Calculated properties

r2SCAN meta-GGA gives the (001) surface of Mn3Al (I4/mmm) (remark: on the Mn side of (001), next to Al and Mn) a dissociative chemisorption energy of N<sub>2</sub> with fragments on neighbouring sites at the r²SCAN level of -3.01 eV.
r2SCAN meta-GGA predicts that the (210) FeCoP surface (Pnma) (remark: on (210), next to Co, Fe and P) has a dissociative chemisorption energy of N<sub>2</sub> with fragments on neighbouring sites at the r²SCAN level of 0.73 eV.
r2SCAN meta-GGA predicts that the (011) orthorhombic Fe<sub>3</sub>B surface (remark: on (011), next to B and Fe) has a dissociative chemisorption energy of N<sub>2</sub> with fragments on neighbouring sites at the r²SCAN level of -1.05 eV.
r2SCAN meta-GGA gives the (100) surface of Pr3InO (Pm-3m) (remark: on the Pr2O side of (100), next to Pr) a dissociative chemisorption energy of N<sub>2</sub> with fragments on neighbouring sites at the r²SCAN level of -3.25 eV.
r2SCAN meta-GGA predicts that the (0001) surface of Sm2Mg2Zn15 (R-3m) (remark: on the SmZn3 side of (0001), next to Mg, Sm and Zn) has a dissociative chemisorption energy of N<sub>2</sub> with fragments on neighbouring sites at the r²SCAN level of -1.17 eV.
r2SCAN meta-GGA predicts that the (001) face of SmFe2Al (Pmma, #51) (remark: on (001), next to Al, Fe and Sm) has a dissociative chemisorption energy of N<sub>2</sub> with fragments on neighbouring sites at the r²SCAN level of -3.11 eV.
r2SCAN meta-GGA predicts that the (121) Ho<sub>2</sub>AlSi<sub>2</sub> surface (Immm) (remark: on (121), next to Al, Ho and Si) has a dissociative chemisorption energy of N<sub>2</sub> with fragments on neighbouring sites at the r²SCAN level of -2.56 eV.
r2SCAN meta-GGA predicts that the (11-20) surface of W2Al (P-3m1) (remark: on (11−20), next to Al and W) has a dissociative chemisorption energy of N<sub>2</sub> with fragments on neighbouring sites at the r²SCAN level of -3.24 eV.
r2SCAN meta-GGA gives the (100) Nb<sub>6</sub>PdGa surface (Pm-3) (remark: on the Nb side of (100), next to Ga and Nb) a dissociative chemisorption energy of N<sub>2</sub> with fragments on neighbouring sites at the r²SCAN level of -3.44 eV.
r2SCAN meta-GGA gives the (10-10) Mn<sub>3</sub>Fe<sub>3</sub>Ge<sub>2</sub> surface (P-6m2) (remark: on the MnGe side of (10−10), next to Fe and Mn) a dissociative chemisorption energy of N<sub>2</sub> with fragments on neighbouring sites at the r²SCAN level of -1.83 eV.
r2SCAN meta-GGA gives the (001) La<sub>6</sub>Fe<sub>9</sub>Al<sub>4</sub>As surface (I4/mcm) (remark: on the La side of (001), next to Al and La) a dissociative chemisorption energy of N<sub>2</sub> with fragments on neighbouring sites at the r²SCAN level of -5.03 eV.